## SmIn2Ga3O9 in P63cm
r2SCAN results
crystallographic density Dx: 6.81 g/cm³
ΔE vs. competing phases: 56 meV per atom

## LiY4N4 in I4/mmm
r2SCAN results
formation energy: -1.66 eV/atom

## In8AsO8 in Fm-3m
PBEsol results
volume per atom: 17.1 Å^3/atom

## LuCuZn2Te4 in R3m
r²SCAN+rVV10 results
crystallographic density Dx: 6.49 g/cm³
ΔE vs. competing phases: 95 meV per atom
cohesive energy: 3.43 eV/atom

## ScC6As in P63mc
r²SCAN, of the electrons alone, at long wavelengths results
refractive index anisotropy (Δn): 0.122
refraction index: 1.998

## FePd3 in P63/mmc
phonons alone in PBEsol, with the spins held in order, at 300 K results
ρph(300 K): 4.58 uOhm cm
phonon-limited electron mean free path at 300 K: 50.2 nm

## K2(NO3)(N3) in Pca21
the Bethe-Salpeter equation (on r²SCAN's bands) results
Eb^BSE (lowest singlet exciton): 2.876 eV
energy difference ΔE between the first non-dark singlet state and the lowest singlet state: 2448 meV
exciton singlet–triplet splitting: 409.9 meV

## NiP in Pbca
r2SCAN results
modulus of rigidity (G): 79 GPa
modulus of elasticity: 205 GPa

## Cs6Sn2O7 in P21/c
r2SCAN results
bulk modulus B: 30 GPa

## ordered In0.75Ga0.25Pa3N6 in Cm
r2SCAN results
net spin moment: 0.00 μB per atom

## Sc2Zr3N6 in C2/m
r2SCAN results
formation energy: -1.90 eV/atom

## Sn3Te2Se in Pnma, temperature: 900, bands: hse06, carriers: holes, doping: 19
r²SCAN's bands fitted to HSE06's (with spin-orbit coupling) results
Eg of the adopted band structure in HSE06 with spin-orbit interaction: 0.39 eV

## ordered AgBe3Ga0.5Al0.5O5 in P-3m1
r2SCAN results
net spin moment: 0.00 μB per atom

## AuBe2 in I4/mmm, (211) surface plane
PBEsol results
surface energy γ: 1.39 J/m2

## Sr3Ga3N5 in P-1, (10-1) surface plane
r2SCAN results
E_vac − E_VBM: 2.86 eV

## Cd2InAsS2 in Imm2
HSE06 results
formation energy: -0.60 eV/atom